Calculated properties

We ran r²SCAN+rVV10 on SnBr2 [Pnma] and found that its calculated band gap is 2.71 eV. In experiments on it, the band gap is 3.4 eV.